Zn at the coincidence interface of Ir(111) with Ti-terminated TiN(111) (most stable site, one solute atom per 1.02 nm², matched at 16:13 surface cells, rotated by 13.9°, TiN strained by 0.8% and 0.8%) was studied in r2SCAN meta-GGA (remark: an idealized interface, with no sites tried inside the TiN), where its nearest Ir neighbor distance of the Zn solute equals 2.70 Å, its QTAIM charge of the Zn solute equals 0.67 e, its Hirshfeld-projected local moment on the Zn impurity atom equals 0.00 Bohr magnetons and its Voronoi cell volume of the Zn solute equals 14.6 Å3.